| crystal | symmetry | system | functional | remark | overall reaction energy per atom removed [eV] |
|---|---|---|---|---|---|
| rutile SnO2(110) fluorinated to a coverage of 9.3 F atoms/nm² | - | reaction Sn* + 4 F* + CH3OH(g) → Sn vacancy + SnF3(OCH3)(g) + HF(g) at a top Sn atom (originally bonded to 5 O and 1 F), surface unit cell of 1.29 nm² | rev-vdW-DF2//r²SCAN+rVV10 | r2SCAN+rVV10 missed its lab check on which materials etch; its electronic state is in doubt; sensitive to the slab's thickness | 4.87 |
| fluorinated α-Al2O3(0001), with 15.3 F per nm² | - | reaction Al* + 3 F* + 2 CH3OH(g) → Al vacancy + AlF(OCH3)2(g) + 2 HF(g) at a top Al atom (originally bonded to 3 O and 3 F), 1.37 nm² cell | ωB97M-V//r²SCAN+rVV10 | r2SCAN+rVV10 missed its lab check on which materials etch | 5.64 |
| bulk AlF3 | R-3c | etch reaction AlF3(s) + NH3(g) → AlF2(NH2)(g) + HF(g) | HSE06-D3(BJ)//r²SCAN+rVV10 | only r2SCAN+rVV10 has a lab check's verdict | 3.93 |
| crystalline AgCl | Fm-3m | etch reaction AgCl(s) + CF3COOH(g) → Ag(CF3COO)(g) + HCl(g) | rev-vdW-DF2//r²SCAN+rVV10 | only r2SCAN+rVV10 has a lab check's verdict | 2.51 |
| (001) facet of CuCl2 | - | reaction Cu* + 2 Cl* + 2 Hacac(g) → Cu vacancy + Cu(acac)2(g) + 2 HCl(g) at a top Cu atom (originally bonded to 4 Cl), surface unit cell of 1.67 nm² | HSE06-D3(BJ)//r²SCAN+rVV10 | r2SCAN+rVV10 missed its lab check on which materials etch; a lower magnetic state may exist; its electronic state is in doubt | 3.35 |
| (110) facet of MgF2 | - | reaction Mg* + 2 F* + 2 Ga(NMe2)3(g) → Mg vacancy + Mg(NMe2)2(g) + 2 GaF(NMe2)2(g) at a top Mg atom (originally bonded to 5 F), surface unit cell of 1.58 nm² | ωB97M-V//r²SCAN+rVV10 | r2SCAN+rVV10 missed its lab check on which materials etch | 7.44 |
| (100) facet of HfF4 | - | reaction Hf* + 4 F* + Ga(NMe2)3(g) → Hf vacancy + HfF3(NMe2)(g) + GaF(NMe2)2(g) at a top Hf atom (originally bonded to 6 F), surface unit cell of 1.52 nm² | HSE06-D3(BJ)//r²SCAN+rVV10 | r2SCAN+rVV10 missed its lab check on which materials etch | 3.58 |
| (100) facet of HfF4 | - | reaction Hf* + 4 F* + 4 Hhfac(g) → Hf vacancy + Hf(hfac)4(g) + 4 HF(g) at a top Hf atom (originally bonded to 6 F), surface unit cell of 1.52 nm² | rev-vdW-DF2//r²SCAN+rVV10 | r2SCAN+rVV10 missed its lab check on which materials etch | 2.39 |
| NiCl2(10-14) with one added NiCl2 unit | - | reaction Ni* + 2 Cl* + CH4(g) → NiCl(CH3)(g) + HCl(g) at the added Ni atom (originally bonded to 4 Cl), 1.44 nm² cell | RPBE//r²SCAN+rVV10 | r2SCAN+rVV10 missed its lab check on which materials etch; its electronic state is in doubt | 2.02 |
| fluorinated (-111) surface of monoclinic HfO2 with 18.3 F atoms per nm² | - | reaction Hf* + 4 F* + 2 H(Me2amd)(g) → Hf vacancy + HfF2(Me2amd)2(g) + 2 HF(g) (Me2amd = N,N'-dimethylacetamidinate) at a top Hf atom (originally bonded to already come out onto the surface, 6.3 Å from its site, and has 6 F), rebuilt surface structure, A_cell = 1.31 nm² | rev-vdW-DF2//r²SCAN+rVV10 | r2SCAN+rVV10 missed its lab check on which materials etch; the surface has many rebuilt forms, and lower ones may exist; the surface is metastable, as it has a lower form | 2.96 |
| Ru bulk | P63/mmc | etch reaction Ru(s) + 3 CO(g) → Ru(CO)3(g) | rev-vdW-DF2//r²SCAN+rVV10 | only r2SCAN+rVV10 has a lab check's verdict | -0.02 |
| bulk MgCl2 | R-3m | etch reaction MgCl2(s) + Hhfac(g) → MgCl(hfac)(g) + HCl(g) | HSE06-D3(BJ)//r²SCAN+rVV10 | only r2SCAN+rVV10 has a lab check's verdict | 2.12 |
| clean (100) surface of NiO | - | reaction Ni* + 2 Hacnac(g) → Ni vacancy holding 2 H + Ni(acnac)2(g) (acnac = 4-iminopent-2-en-2-olate) at a top Ni atom (originally bonded to 5 O), surface unit cell of 1.38 nm² | r²SCAN+rVV10 | this method missed its lab check on which materials etch | -0.36 |
| (100) facet of LiF | - | reaction Li* + F* + HNMe2(g) → Li vacancy + Li(NMe2)(g) + HF(g) at a top Li atom (originally bonded to 5 F), surface unit cell of 1.18 nm² | HSE06-D3(BJ)//r²SCAN+rVV10 | r2SCAN+rVV10 missed its lab check on which materials etch | 5.89 |
| bulk ZnCl2 | Pna21 | etch reaction ZnCl2(s) + CH3CN(g) → ZnCl2(CH3CN)(g) | RPBE//r²SCAN+rVV10 | only r2SCAN+rVV10 has a lab check's verdict | 0.09 |
| bare wurtzite ZnO(10-10) | - | reaction Zn* + 2 CF3COOH(g) → Zn vacancy holding 2 H + Zn(CF3COO)2(g) at a top Zn atom (originally bonded to 3 O), 1.34 nm² cell | r²SCAN+rVV10 | this method missed its lab check on which materials etch | -0.28 |
| amorphous AlOF model | - | reaction Al* + 3 F* + SiCl4(g) → Al vacancy + AlF2Cl(g) + SiFCl3(g) at a top Al atom (originally bonded to 4 F and 2 O), rebuilt surface structure, A_cell = 1.39 nm² | rev-vdW-DF2//r²SCAN+rVV10 | r2SCAN+rVV10 missed its lab check on which materials etch; one site of one small amorphous model | 4.43 |
| (01-12) facet of InF3 | - | reaction In* + 3 F* + CH4(g) → In vacancy + InF2(CH3)(g) + HF(g) at a top In atom (originally bonded to 6 F), surface unit cell of 1.17 nm² | ωB97M-V//r²SCAN+rVV10 | r2SCAN+rVV10 missed its lab check on which materials etch | 5.23 |
| non-crystalline HfO2 with 6.7 F atoms per square nanometre | - | reaction Hf* + 4 F* + 2 pyridine(g) → Hf vacancy + HfF4(py)2(g) (py = pyridine) at a top Hf atom (originally bonded to 5 F and 1 O), surface unit cell of 1.19 nm² | ωB97M-V//r²SCAN+rVV10 | not checked against measurements; one patch of a glass that a learned potential made; the surface is metastable, as it has a lower form | 2.20 |
| crystalline ZnF2 | P42/mnm | etch reaction ZnF2(s) + 2 C2H6(g) → Zn(C2H5)2(g) + 2 HF(g) | HSE06-D3(BJ)//r²SCAN+rVV10 | only r2SCAN+rVV10 has a lab check's verdict | 4.45 |
| crystalline ZrF4 | C2/c | etch reaction ZrF4(s) + CF3COOH(g) → ZrF3(CF3COO)(g) + HF(g) | HSE06-D3(BJ)//r²SCAN+rVV10 | only r2SCAN+rVV10 has a lab check's verdict | 2.57 |
| NiF2(110) | - | reaction Ni* + 2 F* + 2 SiCl4(g) → Ni vacancy + NiCl2(g) + 2 SiFCl3(g) at a top Ni atom (originally bonded to 5 F), 1.20 nm² cell | r²SCAN+rVV10 | this method missed its lab check on which materials etch | 3.40 |
| GaF3(01-12) with one added GaF3 unit | - | reaction Ga* + 3 F* + 3 SiCl4(g) → GaCl3(g) + 3 SiFCl3(g) at the added Ga atom (originally bonded to 6 F), 2.01 nm² cell | r²SCAN+rVV10 | this method missed its lab check on which materials etch | 0.23 |
| (010) facet of YF3 | - | reaction Y* + 3 F* + 2 HCl(g) → Y vacancy + YFCl2(g) + 2 HF(g) at a top Y atom (originally bonded to 8 F), surface unit cell of 1.66 nm² | ωB97M-V//r²SCAN+rVV10 | r2SCAN+rVV10 missed its lab check on which materials etch | 6.69 |
| crystalline ScF3 | Pm-3m | etch reaction ScF3(s) + C2H6(g) → ScF2(C2H5)(g) + HF(g) | r²SCAN+rVV10 | - | 6.33 |
| LaF3(0001) | - | reaction La* + 3 F* + 2 HBr(g) → La vacancy + LaFBr2(g) + 2 HF(g) at a top La atom (originally bonded to 9 F), 1.33 nm² cell | RPBE//r²SCAN+rVV10 | r2SCAN+rVV10 missed its lab check on which materials etch | 3.11 |
| crystalline Ga2O3 | C2/m | etch reaction 1/2 Ga2O3(s) + 3 Hacnac(g) → Ga(acnac)3(g) + 1.5 H2O(g) (acnac = 4-iminopent-2-en-2-olate) | r²SCAN+rVV10 | - | 0.40 |
| Cu bulk | Fm-3m | etch reaction Cu(s) + HI(g) + PMe3(g) → CuI(PMe3)(g) + 0.5 H2(g) | rev-vdW-DF2//r²SCAN+rVV10 | only r2SCAN+rVV10 has a lab check's verdict | -0.54 |
| bixbyite-structure In2O3(111) fluorinated to 3.4 F per nm² | - | reaction In* + 3 F* + 2 HCOOH(g) → In vacancy + InF(HCOO)2(g) + 2 HF(g) at a top In atom (originally bonded to 3 O and 3 F), surface unit cell of 1.78 nm² | ωB97M-V//r²SCAN+rVV10 | r2SCAN+rVV10 missed its lab check on which materials etch | 5.61 |
| clean (01-12) surface of Cr2O3 | - | reaction Cr* + 3 Hhfac(g) → Cr vacancy holding 3 H + Cr(hfac)3(g) at a top Cr atom (originally bonded to 5 O), surface unit cell of 1.32 nm² | RPBE//r²SCAN+rVV10 | r2SCAN+rVV10 missed its lab check on which materials etch | -1.55 |